{"compound": "indium gallium aluminum nitride InGaAl₂N₄", "space_group": "Amm2", "system": "-0.5% (001) biaxial strain", "method": "PBEsol", "strain energy per atom [meV atom⁻¹]": 0.486, "average of the two in-plane principal stresses (tension taken as positive) [GPa]": -1.146}
{"compound": "GaAl3N4", "space_group": "P3m1", "system": "+0.75% uniaxial strain along [0001]", "method": "PBEsol", "strain energy per atom [meV atom⁻¹]": 0.555, "applied uniaxial stress (σ > 0 for tension) [GPa]": 2.486}
{"compound": "SbTe₅", "space_group": "P2/m", "system": "+1% (001) biaxial strain", "method": "PET-OMAD-S (machine-learned potential)", "strain energy per atom [meV atom⁻¹]": 0.505, "average of the two in-plane principal stresses (tension taken as positive) [GPa]": 0.196}
{"compound": "ordered Mg₀.₄Cd₀.₆Se", "space_group": "I4̄m2", "system": "+0.5% (001) biaxial strain", "method": "PET-OMat-S+D3(BJ) (machine-learned potential)", "strain energy per atom [meV atom⁻¹]": 0.167, "average of the two in-plane principal stresses (tension taken as positive) [GPa]": 0.193}